Calculated properties

Within r2SCAN+rVV10, BaCoGeO in P4/nmm is found to have a surface energy for the energetically favored orientation and termination of 0.57 J m⁻² and a work function Φ for the most stable facet and termination of 1.35 eV. AlGaCu2Te4(110) in I-4, no. 82 was studied in r2SCAN, where its specific surface energy equals 0.38 J m⁻². A neutral oxygen vacancy in Ta9O25As in I-4, no. 82 (O-rich conditions) was studied in r2SCAN, where its E_f equals 2.47 eV. Within an optimally tuned hybrid (PBE-based, with a spin-orbit correction), In4SeS3 in Pmn21 is found to have a calculated Eg^dir − Eg (optimally tuned hybrid) of 0.19 eV. Within r2SCAN, BeSi2B2 in P6_3mc, no. 186 is found to have a bulk modulus B of 156 GPa. NiW3B3(130) in Cmcm, no. 63 (treated as non-magnetic) was studied in r2SCAN, where its specific surface energy equals 3.04 J m⁻². Pt4ZnSn7 in P-43m was studied in BEEF-vdW, where its density equals 10.00 g/cm3, its energy relative to competing phases equals 1 meV/atom and its DOS at EF equals 0.32 per eV per atom. LiCo15Te8O24F16 in P1, no. 1 was studied in r2SCAN+U, where its bulk modulus B equals 78 GPa. Zr6AlLiI12(13-41) in R-3, no. 148 was studied in r2SCAN+rVV10, where its specific surface energy equals 0.32 J m⁻². Within r2SCAN+rVV10, Th2FrAs3 in P-6m2, no. 187 is found to have a bulk modulus B of 50 GPa. Zn7CdP16 in C2, no. 5 was studied in r2SCAN+rVV10, where its magnetic moment equals 0.00 μ_B/atom. aluminium monotelluride in P6_3/mmc, no. 194 was studied in r2SCAN+rVV10, where its formation enthalpy equals -0.44 eV atom⁻¹. Within HSE06, Mg3SiO4F2 in P-1, no. 2 is found to have a magnetic moment of 0.00 μ_B/atom. Within r2SCAN+rVV10, interstitial hydrogen in InCdSbTe in Pmn2_1, no. 31 is found to have a H binding energy (one added atom) of -1.70 eV, a relaxation volume Ω_rel of an interstitial hydrogen atom of 24.3 Å^3 and a change in total magnetic moment of the cell on adding one H atom of 0.00 Bohr magnetons. Within HSE06, B9C2N9 in Pm is found to have a calculated Eg of 0.61 eV. Ir2Mo in P2_1/m, no. 11 was studied in r2SCAN, where its magnetic moment equals 0.00 μ_B/atom.